Crystal; Space group; Theory; CBM effective mass [mₑ]
Na4CdU3N8; R-3m; r²SCAN; 4.20
P4N4F8; P2_1/c; r2SCAN+rVV10; 0.60
NaBa2LaS4; P2/m; r2SCAN+rVV10; 0.51
TlSrCrCl6; P-31c; r2SCAN+U+rVV10; 4.30
C12H11ClN4O; P-1; r2SCAN+rVV10; 12.00
V2OF5; P1; r2SCAN+U; 48.00
CaCeFeN3; P2_1/m; r²SCAN; 8.40
rhombohedral K2Sn2O3; -; r²SCAN; 0.48
Tl2InPuCl8; P2/m; r2SCAN+rVV10; 41.00
Li5PS4F2; Amm2; r²SCAN; 0.74
Fr2NaRhF6; Fm-3m; r²SCAN; 2.60
Cd(NH3)2S; C2/c; r2SCAN+rVV10; 0.33
RbSiH5; Ima2; r²SCAN; 0.50
RbScSe4; P4/nbm; r2SCAN+rVV10; 0.66
Ba4SnI4; C2/m; r2SCAN+rVV10; 0.44
Na4Ce3BiS8; R-3m; r²SCAN; 6.00